DFT results

With r²SCAN+rVV10, we obtain for ordered Ba0.5Sr0.5As in No. 8 a L* (CIELAB colour) of 63, a color coordinate a* of -1, a b* (CIELAB color) of -3 and a C* (CIELAB color) of 3.
Calculations on C8H5F3N2O in No. 2 with HSE06 hybrid DFT yield a computed min. direct gap of 3.43 eV and a computed energy gap including spin-orbit interaction of 3.37 eV.